Computed values

compound  symmetry  functional  remark  net magnetic moment μ [μ_B/atom]  experimental value
Na3Mg2SbS6  C2/m  HSE06  -  0.00  -
tetragonal dysprosium oxide telluride (Dy2O2Te)  I4/mmm  HSE06  4f moments left out  0.00  -
rhombohedral Y4P3  R-3m  r2SCAN  -  0.00  -
Sn2SeBr2  R-3m  r2SCAN+rVV10  -  0.00  -
tetragonal PdSc2O4  I4/mmm  r2SCAN  -  0.00  -
trigonal cobalt ditelluride (CoTe2)  P-3m1  r2SCAN+rVV10  -  0.00  -
Ti3Sn2O10  Cmm2  r2SCANh  -  0.00  -
rhombohedral AuSb3  R-3m  r2SCAN+rVV10  -  0.00  -
1T-hafnium(IV) selenide  P-3m1  r2SCAN+D4  -  0.00  -
Ni2Sb3  P63/mmc  r2SCAN  -  0.00  -
rhombohedral KCu3Te3  R-3  HSE06  -  0.00  -
tetragonal Fe3Co  P4/mmm  r2SCAN  -  2.44  Fe3Co (phase not stated): saturation moment per atom 2.5 μB (approximate peak value of Fe-Co alloys near this composition)
ilmenite CdTiO3  R-3  HSE06  -  0.00  -
LiMgAlMo3O12  Pna21  HSE06  -  0.00  -
MnPd7Ge2  I4/mmm  r2SCAN  -  0.00  -
R-diniobium pentoxide  C2/m  r2SCAN  -  0.00  -